Computed values

compound  symmetry  method  remark  ΔH$_f$ [eV/atom]
YBa2Au3O6  P4/mmm  GGA-PBEsol  -  -1.60
V3WFe2  P4/mmm  MACE-MPA-0 (machine-learned potential)  -  -0.07
VPt$_4$Se$_{10}$ (vanadium platinum selenide)  C2/m, #12  MACE-MPA-0 (machine-learned potential)  doubtful: it includes the strain energy of another functional's geometry  -0.40
Rh$_4$Ga$_3$Ge (rhodium gallium germanide)  R3, #146  r²SCAN  -  -0.65
Cs$_5$HF$_4$  C2/m, #12  r²SCAN  -  -2.35
CaLaLiIn  P-43m  PET-MAD-S 1.6 (machine-learned potential)  -  -0.38
Ba$_5$BiSbO$_2$  Cm, #8  HSE  -  -1.78
PdSiS  Pca2$_1$, #29  MACE-MPA-0 (machine-learned potential)  -  -0.43
Sc2Ti2BiSb  I4mm  r²SCAN  -  -0.65
Zn$_3$SeTe$_2$  C222, #21  DFT-LDA  -  -0.33
Ir-Au compound Ir$_3$Au$_5$  P4/mmm, #123  SevenNet-l3i5 (machine-learned potential)  -  0.39
BeNa2GeO4  I-4  r²SCAN  -  -2.20
Ca-Co-Ni-Ga compound CaCoNi$_2$Ga$_4$  R$\bar{3}$m, #166  r²SCAN  -  -0.38
Ni3AuSn2  P63/mmc  mBEEF  doubtful: it includes the strain energy of another functional's geometry  -0.23
W$_5$SiN$_6$  P3m1, #156  r²SCAN  -  -0.30
Zr-Ni-Al compound Zr$_5$Ni$_4$Al  P4/m, #83  optPBE-vdW  doubtful: it includes the strain energy of another functional's geometry  -0.49
FePtNi$_2$Si$_5$ (iron platinum nickel silicide)  Imm2, #44  N12  -  -0.44
Zr-Ti-Nb-Bi compound Zr$_4$Ti$_2$NbBi  Amm2, #38  MACE-MPA-0 (machine-learned potential)  -  -0.03
C$_{14}$H$_{18}$Ag$_2$Cl$_4$P$_2$  C2/m, #12  r2SCAN+D3(BJ)  -  -0.15
Cd$_3$Bi$_2$S$_2$Cl$_8$  C2/m, #12  rev-vdW-DF2  -  -1.01
PtTaS$_2$Se$_2$  C2/m, #12  r2SCAN+D3(BJ)  -  -0.67
Cd$_3$Pb$_3$Se$_2$Te$_4$  Cm, #8  optPBE-vdW  doubtful: it includes the strain energy of another functional's geometry  -0.40
C18H16O2  P21/c  rVV10  doubtful: the cell isn't fully relaxed  -0.18
Y$_3$InS$_6$ (yttrium indium sulfide)  Cmc2$_1$, #36  r²SCAN  -  -2.00